Calculated properties

Task: estimate the GGA-PBEsol result for NbO2F (P-6m2).
Answer: formation energy -2.8 eV/atom

Q: What does r²SCAN+rVV10 give for NaH2F2(BF4) (C2)?
A: The average volume per atom is 12 Å³/atom.

Task: estimate the r²SCAN result for Ba3Bi2ThO9 (P3c1) (NSP calculation).
Answer: average volume per atom 17 Å³/atom

Q: What does r²SCANh give for CsCuS2 (Cmcm)?
A: The average volume per atom is 33 Å³/atom.